Computed values

According to DFT-r2SCAN, K2Zn2Be2Si3O11 (Imma, No. 74) has a calculated bandgap of 4.34 eV.
According to r²SCAN+rVV10, CePdP (P6_3/mmc, No. 194) has a ΔHf of -1.36 eV atom⁻¹.
According to RPBE, a HfNi2Si2(001) slab (I4/mmm, No. 139) has a DFT-RPBE adsorption energy E_ads of H of -0.40 eV, a ΔE_CO* (RPBE) of -1.70 eV and a relative adsorption energy Ead(H) − Ead(CO) at the RPBE level of 1.30 eV.
According to DFT-r2SCAN, Zr2AsTe2 (R-3m) has a ρ of 6.28 g cm⁻³, a decomposition energy (negative if stable) of -15 meV atom⁻¹, an E_coh of 4.94 eV atom⁻¹ and a density of states at the Fermi level of 0.34 per eV per atom.
According to vdW-DF-cx, TlIF6 (R-3, No. 148) has a net spin moment of 0.00 μB/atom.
According to DFT-r2SCAN, the (010) surface of TiAsTe (Immm) has a workfunction of 4.96 eV.
At the r²SCAN+rVV10 level, GdOI (P4/nmm, No. 129) shows a net spin moment of 0.00 μB/atom.
According to r²SCAN+rVV10, CuSiBS4 (I-4, No. 82) has a decomposition energy (negative if stable) of 78 meV atom⁻¹.